## bare Cu(100), surface Cu atom (bonded to 8 Cu, and to P of the adsorbate; 0.1 Å above the adsorbate-free surface's top heavy atom) beside intact adsorbed PH3, coverage 0.99 per nm²
r2SCAN ΔSCF on r2SCAN+rVV10 geometries results
remark: its lab check passed, but had no case like this
core-level Cu 2p3/2 binding energy (from the Fermi level, calibrated to one measured line): 933.04 eV
core-level Cu 2p3/2 binding-energy shift (relative to the substrate's own line): 0.24 eV
initial-state part of the Cu 2p3/2 shift (relative to the substrate's own line): 0.26 eV
final-state (screening) part of the Cu 2p3/2 shift (relative to the substrate's own line): -0.02 eV